First-principles data

We ran PET-OMat-S (machine-learned potential) on SrBiFeTiO6 [R3] (remark: not the ground state; without LO-TO splitting) and found that its top zone-centre optical mode is 728 cm-1.
When W3TiC2Ge2 [P3m1] is calculated with HSE06 (remark: without LO-TO splitting), the top zone-centre optical mode is 677 cm-1.
When GaAl3SbAs3 [P3m1] is calculated with PET-OMAD-S (machine-learned potential) (remark: without LO-TO splitting), the top zone-centre optical mode is 353 cm-1.
We ran SOGGA11 on NaAg3HfS4 [P-43m] (remark: without LO-TO splitting) and found that its top zone-centre optical mode is 363 cm-1.
When Tl4AsP3S8Se8 [C2] is calculated with PET-OMat-S (machine-learned potential) (remark: without LO-TO splitting), the top zone-centre optical mode is 548 cm-1.
When Ta4CoCu3Al4 [Amm2] is calculated with EAM (force field) (remark: without LO-TO splitting), the top zone-centre optical mode is 429 cm-1.
When ScRuC2 [P4/nmm] is calculated with PBEsol (remark: without LO-TO splitting), the top zone-centre optical mode is 1217 cm-1.
We ran SevenNet-0 (machine-learned potential) on Pb2SiS4 [Ama2] (remark: without LO-TO splitting) and found that its top zone-centre optical mode is 484 cm-1.
When HgInTeI [P3m1] is calculated with LDA (remark: without LO-TO splitting), the top zone-centre optical mode is 198 cm-1.
When InNi2Al [P4/mmm] is calculated with SevenNet-l3i5 (machine-learned potential) (remark: without LO-TO splitting), the top zone-centre optical mode is 250 cm-1.
When RuCoNi2Si8 [R-3m] is calculated with MACE-MPA-0 (machine-learned potential) (remark: without LO-TO splitting), the top zone-centre optical mode is 343 cm-1.
When TiAu [Pm-3m] (cell parameters taken from WAu) is calculated with r2SCAN (remark: without LO-TO splitting), the top zone-centre optical mode is 163 cm-1.
When LaPd2GeSb [P4/nmm] is calculated with MACE-MPA-0 (machine-learned potential) (remark: without LO-TO splitting), the top zone-centre optical mode is 192 cm-1.
We ran MACE-MPA-0 (machine-learned potential) on PdPtFe6 [P-6m2] (remark: without LO-TO splitting) and found that its top zone-centre optical mode is 202 cm-1.
When MnTiVTe4 [Cm] is calculated with PET-OMat-S (machine-learned potential) (remark: not the ground state; without LO-TO splitting), the top zone-centre optical mode is 230 cm-1.
We ran PET-OMat-S (machine-learned potential) on Na3BrI2 [Imm2] (remark: without LO-TO splitting) and found that its top zone-centre optical mode is 162 cm-1.